Calculated properties

When an In atom (bonded to 6 O; 3.77 Å from the defect) at an O vacancy (charge +2; the missing O was bonded to 1 In, 1 Ga and 1 Zn; nearest metals Ga at 2.1 Å, Zn at 2.1 Å, In at 2.2 Å, Ga at 3.1 Å and Ga at 3.3 Å) in amorphous In-Ga-Zn oxide (In:Ga:Zn = 3:2:1) is calculated with r²SCAN (remark: not checked against measurements; a learned potential made the glass; without the cell's charged background, about 0.2 eV higher per unit of positive charge; with the core hole its sign may differ), the initial-state ΔBE(In 1s) vs. the In mean in the defect-free film is 0.13 eV and the initial-state In 1s core-level binding energy shift relative to the same atom in the defect-free structure is -0.02 eV. We ran ωB97X-D3(BJ) on the reactant complex of the gas-phase oxidative addition Rh(EtCp)(CO) + CH3OH → RhH(CH3O)(EtCp)(CO) (spin-zero state) and found that its oxygen–hydrogen distance for the bond that the reaction cleaves is 0.96 Å, its Mayer bond order for the oxygen–hydrogen bond that undergoes cleavage in the reaction is 0.95, its distance between the Rh and O atoms that become bonded in the reaction is 2.20 Å, its Mayer bond order (MBO) of the Rh–O bond created during the reaction is 0.26, its distance between the Rh and H atoms that become bonded in the reaction is 2.65 Å and its Mayer bond order (MBO) of the Rh–H bond created during the reaction is 0.00. When a Si dangling bond (backed by three Si) near the interface of HfO2 on Si(001) (0.7 Å into the Si from interface 2, the lower (001) face of Si against HfO2, total charge 0, reaction: Si• + HCl → Si-Cl + H) is calculated with HSE06 (remark: one path at one site in one model; the bonds that change differ from those named; an end point may not be fully relaxed; not checked against measurements), the reaction energy from isolated reactants to isolated products is 0.42 eV. We ran rev-vdW-DF2 on an ordered monolayer of the phosphonic acid C6H7O3P (R-PO(OH)2 → RPO3* + H2, R = phenyl) on clean Ni(111) (areal density 3.21 nm⁻², 1-molecule supercell) (remark: this kind of calculation missed its lab check; such changes were mostly too negative) and found that its change in work function after coating (Δφ) is -1.28 eV. We ran HSE06 on an ordinary Al–O bond near the interface between the Al₂O₃ film and the Ge(001) surface (0.9 Å into the amorphous Al2O3 from interface 1, the upper (001) face of Ge against Al2O3, total charge 0, reaction: Al-O + HF → Al-F + H-O) (remark: one path at one site in one model; a route with other bond changes is lower; not checked against measurements) and found that its transition-state energy relative to the isolated neutral site and gas-phase HF is 0.79 eV. When the surface reaction RuCl₂(CO)₃(ads) → RuCl₂(CO)₂(ads) + CO(ads) on CH₃-covered Ru(0001) (3.9 CH₃ per nm²) (in-plane cell area 1.02 nm²) is calculated with rev-vdW-DF2 (remark: this method missed its lab check on clean surfaces' barriers), the E_TS relative to the gas-phase reactant is -4.11 eV and the ΔΔE_TS (covered − clean, each vs. gas phase) is 0.53 eV. When Ptᵢ diffusion in monoclinic zirconia (P2₁/c) (path: the lowest for long-range travel along one line, charge +2) is calculated with PBEsol (remark: not checked against measurements), the diffusion barrier is 3.63 eV. We ran PW6B95-D3(BJ)//ωB97X-D3(BJ) on the homogeneous gas reaction WO₂Cl₂ + GeH₃ → WO₂Cl + GeH₃Cl (abstraction route) (remark: the same calculation in ωB97M-V missed its lab check on activation energies; the saddle lies below the separated products; strong spin-orbit coupling is left out) and found that its doublet TS enthalpy relative to isolated reactants (T = 298 K) is 5.5 kJ mol⁻¹. When an O atom (neighbours Ga at 1.84 Å (which has 4 O), Zn at 1.87 Å (3 O), Zn at 1.94 Å (4 O); 2.41 Å from the defect) at an O vacancy (charge +2; the missing O was bonded to 1 Ga and 3 Zn; nearest metals Zn at 2.1 Å, Zn at 2.2 Å, Zn at 2.3 Å, Ga at 2.4 Å and Zn at 3.5 Å) in gallium zinc oxide (amorphous, 1 Ga per 5 Zn) is calculated with LAK with a full core hole on r2SCAN geometries (remark: such values missed their lab check; a learned potential made the glass; includes a lasting rearrangement of the glass), the O K-edge absorption onset shift relative to the same atom without the defect is -0.24 eV and the ΔE_centroid (O K-edge XAS, relative to the same atom without the defect) is -0.01 eV. We ran RPBE//rev-vdW-DF2 on Al(N(CH3)2)2(EtCp) adsorbed on Al-terminated NiAl(100) (remark: the same calculation in rev-vdW-DF2 missed its lab check; an adsorbate's ring lies on the surface, and has nearly left its metal; some starts fell apart, so it may be short-lived) and found that its E_ad (negative = bound) is -1.73 eV and its formation energy (reference phases: Al(s), CH₄(g), NH₃(g), H₂(g)) is 10.75 eV. We ran r²SCAN on an O atom (bonded to 2 In and 1 Ga; 1.96 Å from the defect) at interstitial H (charge -1; as a hydroxyl; nearest metals Ga at 2.5 Å, Ga at 2.6 Å, In at 2.8 Å, In at 3.0 Å and In at 3.1 Å) in indium gallium oxide (amorphous, 1 In per 2 Ga) (remark: not checked against measurements; a learned potential made the glass; metals trap two of the electrons, and in HSE06 such forms are almost never as stable as charge +1; includes a lasting rearrangement of the glass; without the cell's charged background, about 0.2 eV higher per unit of positive charge; with the core hole its sign may differ) and found that its initial-state ΔBE(O 1s) vs. the O mean in the defect-free film is 0.44 eV and its initial-state O 1s core-level binding energy shift relative to the same atom in the defect-free structure is 0.26 eV. We ran r2SCAN+rVV10 on rev-vdW-DF2 geometries on an ordered monolayer of the thiol C11H25NS (R-SH → RS* + ½ H2, R = 11-aminoundecyl) on bare Rh(111) (5.36 molecules per nm², 1 per cell) (remark: this kind of calculation missed its lab check; such changes were mostly too negative) and found that its change in work function after coating (Δφ) is -2.19 eV. When P segregated to the coincidence interface between Mo(110) and N-terminated wurtzite AlN(0001̄) (1 solute per 0.84 nm², 6:5 surface unit cell match, twist angle 19.5°, AlN strain 1.4% and -0.6%) is calculated with r²SCAN (remark: not checked against measurements; an idealized interface, with no sites tried inside the AlN), the minimum segregation energy over all sites, relative to a substitutional site in bulk Mo (negative if bound) is -1.58 eV. When a Ga atom (bonded to 4 O; to 5 O without the defect; 2.97 Å from the defect) at interstitial H (charge +1; as a hydroxyl; nearest metals Ga at 2.4 Å, In at 2.8 Å, Ga at 2.8 Å, Ga at 3.0 Å and In at 3.1 Å) in amorphous In-Ga-Zn-O (In:Ga:Zn = 1:4:1) is calculated with LAK on r2SCAN geometries (remark: such values missed their lab check; a learned potential made the glass; the sign means little, as η is near 1), the ⁷¹Ga quadrupole coupling constant (C_Q) is 15.0 MHz. When the wet-etch step in which HF in water breaks the Si-O bond of the SiO₂ cluster model Si(OH)₃-OSi(OH)₃ (microsolvated with 1 extra explicit H₂O, c(etchant) = 1 mol L⁻¹, associative mechanism, an alternative to the lowest path found) is calculated with DLPNO-CCSD(T)/CBS//B3LYP-D4 plus ωB97M-V/SMD solvation (remark: this method missed its lab check), the Gibbs energy of activation at 25 °C taken as the largest increase from the reactants or any preceding minimum is 82.1 kJ mol⁻¹. We ran optB86b-vdW on r2SCAN geometries on an In-for-P substitution in molybdenum phosphide (P6̄m2) (element-rich limits at μ_i = μ_i(pure element) or where a vacancy formation energy reaches zero, other compounds neglected) (remark: not checked against measurements) and found that its In impurity formation energy in the Mo-rich limit, referenced to bulk In is 2.13 eV and its In impurity formation energy in the P-rich limit, referenced to bulk In is 3.50 eV.